Computed values

At the DFT (r2SCAN) level, Ta2VTiSi4 (Pmm2) shows an E_f of -0.3 eV atom⁻¹.
At the DFT (PBEsol) level, Ca3TiO5 (I4/mcm) shows an E_f of -3.0 eV atom⁻¹.